First-principles data

compound & space group & case & functional & remark & result \\
\hline
gaseous CF3OCF=CF2 & - & name: perfluoro(methyl vinyl ether) & binary-encounter-Bethe (BEB) theory on G0W0 levels//ωB97X-D3(BJ) & this method missed its lab check & peak total electron-impact ionization cross section 12.7 Å² \\
cubic Sc$_2$O$_3$ & - & complex formed by Mg at the Sc position and Zr at the Sc position (Mg$_{Sc}$–Zr$_{Sc}$), charge 0, on the Sc site with 6 O at 2.12 Å and the Sc site with 6 O at 2.08 to 2.16 Å, atom: O with 1 Zr at 2.05 Å, 2 Sc at 2.10 to 2.17 Å and 1 Mg at 2.17 Å, 2.1 Å from the defect & r2SCAN & - & Bader charge of O (ground state) -1.39 e; change in the Bader charge of O (from the perfect crystal) -0.01 e \\
rearranged form of amorphous HfO2 with F, then modified (O replaced by 2 F: 3.3 per nm²) & - & recoil ejection of HfF from the surface, kick along the outward normal to the group HfF as a whole, which has 1 Hf-O and 5 Hf-F bonds to the surface and whose Hf lies 2.21 Å below the highest atom, 1.19 nm² cell at 0 K, one trajectory after a recoil of 15.31 eV, the departing fragment being the kicked atoms with any ligands that hung on them, less any that have broken away & r2SCAN molecular dynamics & may be off, as the trajectory didn't conserve energy well; a learned potential made the glass & magnetic moment within the departing fragment's atomic spheres (at 14.71 fs) 0.00 μB; magnetic moment within the departing fragment's atomic spheres (at 27.47 fs) 0.00 μB; magnetic moment within the departing fragment's atomic spheres (at 46.53 fs) 0.00 μB; magnetic moment within the departing fragment's atomic spheres (at 65.2 fs) 0.00 μB; magnetic moment within the departing fragment's atomic spheres (at 88.45 fs) 0.00 μB; magnetic moment within the departing fragment's atomic spheres (at 114.45 fs) 0.00 μB \\
β-Si$_3$N$_4$(0001) with NH$_2$ and NH coverages of 6.0 and 6.0 nm⁻² & - & band of the N-H stretch of weakly hydrogen-bonded NH bonded to two Si (one mode per cell) at the reacting site after the step N-H* + N-HfCl3* → (N)2HfCl2* + HCl (earlier: HfCl4 binds at N-H and loses Cl as HCl), 1.5 nm² cell & PBEsol & not checked against measurements; another conformer than in r2SCAN+rVV10; the product may have lower forms & infrared intensity (per cell, field normal to the surface) 21 km/mol \\
Zn$_2$SnO$_4$ (P$_{4122}$) doped to 1.5×10²¹ cm⁻³ with H on the O sublattice (3.12% of sites) & - & periodic array of neutral dopants, site beside 3 Zn and 1 Sn, at the undoped r2SCAN lattice, site symmetry 1, no spin-orbit coupling & TASK on r2SCAN geometries & not checked against measurements; the Fermi level is uncertain & Fermi level above the conduction band edge 0.979 eV \\
hexagonal GaN & - & complex formed by Cd at the Ga position and Mg at the Ga position (Cd$_{Ga}$–Mg$_{Ga}$), charge 0, spin 1, about Cs symmetry, nucleus: Ga with 4 N at 1.90 to 1.95 Å, 3.98 Å from the atom with the most spin, mean of 2 alike & r2SCAN on HSE06 geometries & - & quadrupole coupling eQVzz/h of ⁶⁹Ga 13.3 MHz; net spin on the atom (in its Voronoi cell) -0.004 electrons \\
amorphous phase of In-Ga-Zn-O with 5:1:6 cation stoichiometry & - & O atom (neighbours In at 2.12 Å (which has 5 O), In at 2.15 Å (6 O), In at 2.21 Å (3 O); 3.06 Å from the defect) at an O vacancy with one H 2.1 Å away (charge -1; as H on metal; the missing O was bonded to 2 In and 2 Zn; the metals nearest to the vacant site are In at 1.4 Å, Zn at 2.2 Å, Zn at 2.6 Å, Zn at 2.7 Å and In at 2.7 Å) & HSE06 on r2SCAN geometries & such values missed their lab check; a learned potential made the glass; the structure isn't a minimum in HSE06; it may ionize in a larger cell; metals trap two of the electrons, and in HSE06 such forms are almost never as stable as charge +1 & quadrupole coupling C_Q of ¹⁷O 4.63 MHz; field-gradient asymmetry η 0.38 \\
Langmuir–Hinshelwood step RuCl4* + Si* → RuCl3* + SiCl* on the (0001) surface of Ru precovered with 11.8 Si per nm² & - & lateral cell area: 1.02 nm² & harmonic transition-state theory on r2SCAN+rVV10//rev-vdW-DF2 & the same calculation in rev-vdW-DF2 missed its lab check on clean surfaces' barriers; it may split as it lands; the layer has a lower arrangement that the search missed; the barrier may be too high, as the path starts above the reactants' lowest state; the surface itself rearranges; a lower path, on which other bonds change too, may exist; only an estimate, as no saddle converged; may be too fast, as any rise to the separated fragments isn't counted & log10 of the forward rate constant in s⁻¹ (200 °C, per site at unit coverages) -5.8; log10 of the forward rate constant in s⁻¹ (300 °C, per site at unit coverages) -2.4; log10 of the forward rate constant in s⁻¹ (400 °C, per site at unit coverages) 0.0 \\
cubic HfC & No. 225 & in shear on (001) along [110], other stresses relaxed & r2SCAN & - & strain energy (at 1.4% shear strain) 1.4 meV/atom; strain energy (at 3.5% shear strain) 8.9 meV/atom; strain energy (at 7% shear strain) 35.7 meV/atom; strain energy (at 10.5% shear strain) 79.4 meV/atom; strain energy (at 14% shear strain) 138.9 meV/atom; strain energy (at 17.5% shear strain) 212.2 meV/atom \\
gaseous SbCl2(OSiMe3) & - & name: dichloro(trimethylsiloxo)antimony & ωB97M-V without VV10//ωB97X-D3(BJ) & not checked against measurements & mean static electronic polarizability 19.4 Å³ \\
an O vacancy in amorphous In-W-Zn oxide (In:W:Zn = 3:1:2) & - & Fermi level at the conduction band minimum, against ½O2 & HISS & a learned potential made the glass; not checked against measurements; single trapped electrons weren't searched, and may be lower in hybrids & standard deviation over sites of the formation energy (charge +2) 0.55 eV \\
sinoite (Si$_2$N$_2$O) & - & Co at the Si position (Co$_{Si}$), net spin 5 μB at charge 0 and 4 μB at charge -1 & HISS & such values missed their lab check & emission width at 0 K (electron capture at charge 0) 0.65 eV \\
cubic TiN & No. 225 & (100) cleavage through a layer of substitutional Hf on Ti sites, 2.79 Hf per nm² or 1 per 4 primitive cells of the plane, neutral cell, cut between atomic planes 2.12 Å apart, with Ti and N outermost on both sides & r2SCAN & - & rigid separation energy (at a rigid opening of 2.2 Å) 3.145 J/m²; rigid separation energy (rigidly separated, far apart) 3.454 J/m² \\
ZrSiO4 & I41/amd & La on Zr's site next to P on Si's site, in its lowest form at each charge & HSE06 & its two charges lie on unlike sites or axes; not checked against measurements & transition level above valence band (0/-2) 5.86 eV; pressure coefficient of the transition level's height above the valence band (0/-2) 23 meV/GPa; pressure coefficient of the transition level's depth below the conduction band (0/-2) 5 meV/GPa \\
α-cristobalite SiO$_2$(101) slab with 4.9 single Si–OH groups per square nanometer of surface & - & reaction O-SiMe2Cl* + H2O → O-SiMe2(OH)* + HCl (co-reactant's ligand exchange; following O-H* + SiMe2Cl2 → O-SiMe2Cl* + HCl; the grafted Si is bonded to one O of the surface), 1.63 nm² cell & HSE06-D3(BJ)//r2SCAN+rVV10 & - & lowest unoccupied level of the slab (after the step, with any gaseous product gone, relative to vacuum) -1.24 eV \\
OH-terminated 4H-SiC(0001) (one OH per surface Si atom) & - & adsorbed product of the step O-H* + Ti(NMe2)4 → O-Ti(NMe2)3* + HNMe2, coverage 1.02 per nm² & r2SCAN on r2SCAN+rVV10 geometries & an idealized termination; the product may have lower forms & shift of the vacuum level by the adsorbate (relative to the adsorbate-free surface) -0.77 eV \\